Simulation summary

Within RPBE ΔSCF on r²SCAN+rVV10 geometries, a surface Co atom (bonded to 9 Co, and to Si of the adsorbate; level with the adsorbate-free surface's top heavy atom; one of 2 alike) beside the adsorbed product of the step SiMe3* → SiMe2* + Me* (earlier: SiMe3(NMe2) dissociates at its bond to NMe2) on pristine Co(0001) (adsorbed at a surface density of 1.19 × 10¹⁴ per cm²) (remark: its lab check passed, but had no case like this; its calibration, in a metal, may not carry over; the product may have lower forms; about the mean of a spin-split line) is found to have a Co 2p3/2 core-level binding energy (CLBE, Fermi-level reference, aligned to one measured peak) of 778.22 eV.
Within RPBE ΔSCF on r²SCAN+rVV10 geometries, a Co atom (in C2CoNO3; bonded to N and 2 C, and to Si and Co of the surface) of reacted Co(CO)3(NO) (split into C2CoNO3 (on Co and Si) and CO (on Co)) on bare CoSi2(111), ending in a Si-Co-Si trilayer (coverage 0.91 per nm²) (remark: its lab check passed, but had no case like this; its calibration, in a metal, may not carry over; other products may be lower; less sure for a transition metal in a compound) is found to have a Co 2p3/2 core-level binding energy (CLBE, Fermi-level reference, aligned to one measured peak) of 779.94 eV.